DFT results

Within DFT-PBEsol, AlSc2Ga2N5 in R-3m is found to have an E_f of -1.1 eV per atom.

Within DFT-HSE06, CsRbAs2H2 in Cm is found to have a theoretical density of 3.547 g/cm^3, a ⟨dNN⟩ of 2.039 Å, a mean interatomic distance between cesium and its 3 nearest neighbouring atoms of 3.071 Å and a mean interatomic distance between rubidium and its 3 nearest neighbouring atoms of 3.020 Å.

MgTl2SnS4 in I-42m was studied in PET-OMAD-S (machine-learned potential), where its atomic volume equals 24 Å³ per atom.

Within DFT-PBEsol, Ba3SeO6 in R-3 is found to have a lattice constant a of 6.101 Å, a lattice parameter c of 14.45 Å, a theoretical density of 6.276 g/cm^3 and a ⟨dNN⟩ of 2.077 Å.